First-principles data

With DD-RSH-CAM, we obtain for Re on Ta's site in ferroelectric LiTaO3 (space group R3c) (remark: this charge state isn't settled) a shortest Re–O separation, defect charge +2 of 1.77 angstrom, an off-center distance of the Re dopant, charge state +2 of 0.03 angstrom, a shortest Re–O separation, defect charge +1 of 1.77 angstrom, an off-center distance of the Re dopant, charge state +1 of 0.04 angstrom, a shortest Re–O separation, defect charge 0 of 1.87 angstrom and an off-center distance of the Re dopant, charge state 0 of 0.06 angstrom.
Calculations on a rhenium dopant on a gallium site in alpha-gallium(III) oxide with HSE06 hybrid DFT yield a shortest Re–O separation, defect charge +4 of 1.78 angstrom, an off-center distance of the Re dopant, charge state +4 of 0.11 angstrom, a shortest Re–O separation, defect charge +3 of 1.77 angstrom, an off-center distance of the Re dopant, charge state +3 of 0.10 angstrom, a shortest Re–O separation, defect charge +2 of 1.87 angstrom and an off-center distance of the Re dopant, charge state +2 of 0.10 angstrom.